crystal	space group	system	theory	remark	result
lutetium-doped wurtzite Ga0.75Sc0.25N (4.17% of cation sites)	-	stress-free, one quasi-random Ga34Sc12Lu2N48 cell, single domain	HSE06	not checked against measurements	piezoelectric coefficient e33 1.59 C/m²; piezoelectric coefficient e31 -0.51 C/m²; piezoelectric coefficient e15 -0.26 C/m²; e31,f -1.26 C/m²
low-density a-InGaZnO4 model with ρ = 4.75 g·cm⁻³	-	In atom (bonded to 5 O; to 4 O without the defect; 2.84 Å from the defect) at interstitial H (charge +1; as a hydroxyl; nearest metals Ga at 2.5 Å, Ga at 2.7 Å, In at 2.8 Å, Ga at 3.3 Å and Ga at 3.9 Å)	r2SCAN	such values missed their lab check, which had only other elements; a learned potential made the glass; includes a lasting rearrangement of the glass	quadrupole coupling constant C_Q of ¹¹⁵In 154 MHz; η (EFG) 0.48
the reaction MoCl4(g) + 2/3 B2H6(g) → Mo(s) + 4/3 BCl3(g) + 2 H2(g)	-	-	RPBE//rev-vdW-DF2	this method missed its lab check, putting depositions too far uphill	reaction energy without zero-point or thermal corrections -0.86 eV; reaction free energy at 200 °C with each gas at 1 bar -1.86 eV; reaction free energy at 300 °C with each gas at 1 bar -2.01 eV; reaction free energy at 400 °C with each gas at 1 bar -2.18 eV
an isolated pair of neutral Kr and Lu atoms	-	lowest electronic state found	scalar-relativistic r2SCAN	-	energy gap between the two lowest electronic configurations found at 2 Å 0.15 eV; energy gap between the two lowest electronic configurations found at 2.2 Å 0.08 eV; energy gap between the two lowest electronic configurations found at 2.4 Å 0.01 eV; energy gap between the two lowest electronic configurations found at 2.6 Å 0.04 eV; energy gap between the two lowest electronic configurations found at 2.8 Å 0.07 eV; energy gap between the two lowest electronic configurations found at 3 Å 0.08 eV
gas-phase protolysis MoCp(CO)2(NO) + CH3OH → Mo(CH3O)(CO)2(NO) + CpH	-	-	ωB97X-D3(BJ)	-	change in entropy from reactants to products at 298 K and 1 bar 19.6 J/(mol K); zero-point energy correction to the reaction enthalpy -4.5 kJ mol⁻¹
reaction Ru(C6H6)(chd)* + O* → Ru(cyclo[CCHCHCHCHCH])(chd)* + OH* on Ru(10-15)	-	chd: 1,3-cyclohexadiene	r2SCAN+rVV10//rev-vdW-DF2	this method puts whole depositions too far uphill	reaction energy for separately adsorbed reactants and products -1.62 eV
bare Co(0001)	-	tricarbonyl(trimethylenemethane)ruthenium adsorbed on a full inhibitor layer of (dimethylamino)trimethylsilane (bound by SiMe3(NMe2) → SiC5H14N* + ½ H2; 2.0 per nm²), 1.47 nm² cell, gas at 10 Pa	transition-state theory on optB88-vdW//r2SCAN+rVV10	not checked against measurements; it binds more strongly between the inhibitors; rates may be too high at low temperature; with estimated vibrations	log10 θ_eq of the intact molecule at 250 °C, neglecting reactions -6.3
O-vacancy defect with both H and F introduced, close to the am-SiO2/am-InGaZnO4 interface in model 2	-	5.7 Å into the amorphous SiO2 from interface 1	r2SCAN	one site in one model; not checked against measurements	binding energy (positive if bound) relative to a free H atom and a free F atom (charge 0 before and after) 8.26 eV; binding energy (positive if bound) relative to a free H atom and a free F atom (Fermi level at the VBM of amorphous InGaZnO4) 6.70 eV; binding energy (positive if bound) relative to a free H atom and a free F atom (Fermi level at mid-gap of amorphous InGaZnO4) 8.21 eV; binding energy (positive if bound) relative to a free H atom and a free F atom (Fermi level at the CBM of amorphous InGaZnO4) 8.26 eV
bare m-HfO2(-111) surface	-	ordered monolayer of the alcohol C4H10O (R-OH → RO* + H*, R = butyl, H* on a surface anion), 2.29 molecules per nm², 1 per cell	optB88-vdW on rev-vdW-DF2 geometries	not checked against measurements	energy of reaction per attached molecule starting from the unfunctionalised substrate and the gas (negative if downhill) -2.07 eV
the reaction O2* → 2 O* on Ir(111) precovered with 1.2 (MeCp) per nm²	-	1.61 nm² cell	harmonic transition-state theory on optB88-vdW//rev-vdW-DF2	the same calculation in rev-vdW-DF2 missed its lab check on clean surfaces' barriers	log₁₀ of the forward rate constant k_f (s⁻¹) at 200 °C 12.5; log₁₀ of the forward rate constant k_f (s⁻¹) at 300 °C 12.6; log₁₀ of the forward rate constant k_f (s⁻¹) at 400 °C 12.7; log10 of the reverse rate constant in s⁻¹ at 300 °C, per site at unit coverages -6.7
an isolated pair of neutral He and B atoms	-	lowest electronic state found, spin-unrestricted	scalar-relativistic r2SCAN	-	number of spin-up minus spin-down electrons with the atoms 1.2 Å apart 1; number of spin-up minus spin-down electrons with the atoms 1.3 Å apart 1; number of spin-up minus spin-down electrons with the atoms 1.4 Å apart 1; number of spin-up minus spin-down electrons with the atoms 1.5 Å apart 1; number of spin-up minus spin-down electrons with the atoms 1.6 Å apart 1; number of spin-up minus spin-down electrons with the atoms 1.8 Å apart 1
gas-phase ligand exchange between Co(CH2CHCH2)(CO)3 and Si2H6 to form CoH(CO)3 and CH2CHCH2SiH2SiH3	-	-	r2SCAN-D4//ωB97X-D3(BJ)	not checked against measurements	Δ_rH(298 K) 98.6 kJ mol⁻¹
amorphous Al2O3 with 7.2 OH/nm²	-	reaction [C5H7O2]* + HfCl4 → Cl* + [C5H7O2]HfCl3* at a full inhibitor layer of acetylacetone (enol) (bound by Hacac + OH* → C5H7O2* + H2O; 3.6 per nm²), 1.11 nm² cell	r2SCAN+rVV10	not checked against measurements; an unconfirmed saddle; one patch of a glass that a learned potential made; the slab has a lower form	E_TS − E(separated reactants) -0.24 eV; E_a from the adsorbed state 1.35 eV
I-covered RuAl(110) at a coverage of 4.0 I atoms/nm², starting from the clean surface	-	removal of one surface atom as Ru(g), 1.00 nm² cell	RPBE//r2SCAN+rVV10	not checked against measurements; an upper bound; r2SCAN+rVV10's magnetism here may be an artefact	energy cost of removal at the easiest site found, with any ligands abstracted from the surface 6.76 eV
silicon-I	-	hydrogen–germanium defect pair (H(i)–Ge(Si)), charge 0, spin 1/2, about C3v symmetry, nucleus: Si with 4 Si at 2.35 to 2.36 Å, 5.75 Å from the atom with the most spin, mean of 3 alike	HSE06	this charge is never the stable one; probably depends on the cell's size	net spin within the atom's Voronoi cell 0.003 electrons; atomic s spin population ρ_s (PAW sphere) 0.001 electrons
bare CoSi2(111) slab whose topmost trilayer is Si–Co–Si	-	O atom (in C4H10AlO; bonded to C and Al, and to Si of the surface) of reacted AlMe2(OiPr) (split into C4H10AlO (on Co and Si) and CH3 (on Si)), coverage 0.91 per nm²	RPBE ΔSCF on r2SCAN+rVV10 geometries	not checked against measurements; other products may be lower	core-level O 1s binding-energy shift (relative to O bonded to C and Al in gaseous AlMe2(OiPr), after adding the adsorbate-free surface's work function) 0.73 eV
silanol-terminated alpha-cristobalite SiO2 (101) surface, 4.9 OH nm⁻², all single silanols	-	etch step (*NH)3SiF + H2O(g) → (*NH)2SiF(OH) + *NH2 (H2O breaking the Si-N back bond; NH in place of three of the site's O neighbours), 1.63 nm² cell	r2SCAN+rVV10	-	Bader charge of the reacting Si atom at the transition state 3.27 e; Bader charge of the reacting N atom at the transition state -1.87 e; Bader charge of the reacting O atom at the transition state -1.30 e; Bader charge of the reacting H atom at the transition state 0.57 e
Si2ON2	Cmc21	interstitial Ni	r2SCAN with HSE06 band edges	a lower state may be missing	highest thermodynamically stable charge state 2 e; minimum stable charge state -2 e
TiN	Fm-3m	O trapped at a vacancy of Ti, O next to 3 Ti and 4 N	r2SCAN	not checked against measurements	ZPE-uncorrected E_bind(O_i–vacancy) with attraction taken as positive 0.79 eV; ZPE-corrected binding energy of interstitial oxygen to the vacancy (positive for attraction) 0.81 eV
Ta(NtBu)(NEt2)3 adsorbed on β-Si3N4(0001) with 6.0 OH and 6.0 NH per nm²	-	coverage 0.67 per nm², intact	rev-vdW-DF2//r2SCAN+rVV10	not checked against measurements; the surface is metastable, as it has a lower form; at best metastable, as a reacted form is lower in r2SCAN+rVV10	adsorption energy, negative when adsorption is favourable -1.07 eV
short-circuited CoSi2(001)/Hf0.5Zr0.5O2(001)/CoSi2(001) capacitor with a ferroelectric Pca2_1 film and Si-terminated electrodes	-	16 cation planes thick, ordered alloy, fluorite-type CoSi2 strained to fit the film, abrupt single-domain model, polarization counted from cubic fluorite	TASK on r2SCAN+rVV10 geometries	not checked against measurements; the electrode is strained by up to 5.1%	out-of-plane internal field E_int in the film (positive if parallel to the polarization) 0.0 MV/cm
AlN with the flat-layer hexagonal structure, held unbuckled	-	clamped to the wurtzite phase's (0001) plane at -2% biaxial strain	r2SCAN	not checked against measurements	ΔE relative to the wurtzite film 611.4 meV per formula unit
gaseous GaCl(OEt)	-	name: chloro(ethoxo)gallium	ωB97X-D3(BJ)	-	d(Ga–Cl) 2.159 Å; d(Ga–O) 1.791 Å; angle between the Ga–Cl and Ga–O bonds 115 °
elementary step *BN → *B + *N on the Si-terminated (111) surface of NiSi2	-	-	harmonic transition-state theory on r2SCAN+rVV10//rev-vdW-DF2	the same calculation in rev-vdW-DF2 missed its lab check on barriers; the surface itself rearranges; a lower minimum than the products' lies just after the saddle	log10 of the reverse rate constant in s⁻¹ at 300 °C, per site at unit coverages 13.0
monoclinic (P21/c) ZrO2 with C on 12.5% of the cation sites	-	stress-free, one quasi-random Zr28C4O64 cell	r2SCAN+rVV10	-	effective coordination number around C 3.0; average first-shell bond length of C 1.285 Å; effective coordination number around Zr 6.4; average first-shell bond length of Zr 2.131 Å; effective coordination number around O 2.8; average first-shell bond length of O 1.963 Å
the gas-phase dissociation GeHMeCl2⁺ → GeMeCl2⁺ + H	-	-	ωB97M-V//ωB97X-D3(BJ)	not checked against measurements	energy change on dissociation at 0 K 0.48 eV
gas-phase reaction SiH3(NSi2H6) → SiH(NSi2H6) + H2	-	NSi2H6: disilylamido	r2SCAN-D4//PBE0-D3(BJ)	the same calculation in ωB97M-V missed its lab check	single-step barrier height in enthalpy at 298 K 239.5 kJ mol⁻¹
first transition state in the aqueous cleavage of the Si-N bond of Si(NH2)(OH)2-NH2 (a cluster model of silicon nitride) by acid hydrolysis with H3O⁺	-	3 further explicit waters, etchant at 1 mol/L, associative path; at this point: Si-O forms	B3LYP-D4/C-PCM	-	internuclear distance of the scissile Si–N bond to the leaving group 1.845 Å; absolute value of the imaginary frequency 47 cm⁻¹; silicon–oxygen separation along the forming bond 3.041 Å; ∠(forming bond, bond to LG) 175 °
gas-phase dissociative electron attachment e⁻ + ZnH(OtBu) → Zn(OtBu) + H⁻	-	-	PBE0-D3(BJ)//ωB97X-D3(BJ)	not checked against measurements	thermochemical onset at 0 K 2.72 eV
6.25 cat.% Sr-doped monoclinic (P21/c) ZrO2 with charge-compensating vacancies on 3.12% of the oxygen sites and the dopants filling consecutive cation planes perpendicular to the c axis of the polar phase	-	stress-free, Zr30Sr2O62 cell	r2SCAN+rVV10	-	density ρ 5.715 g/cm3; effective frequency of the polar lattice vibrations 339 cm⁻¹
gas-phase dissociative ionization e⁻ + NbEtF4 → NbEtF3⁺ + F + 2 e⁻	-	-	B2GP-PLYP-D3(BJ)//ωB97X-D3(BJ)	not checked against measurements	thermochemical onset at 0 K 12.66 eV
gas-phase reaction Sb(NMe2)3 + HF → SbF(NMe2)2 + HNMe2	-	-	CCSD(T)//PBE0-D3(BJ)	not checked against measurements	ΔH_rxn at 298 K -57.7 kJ mol⁻¹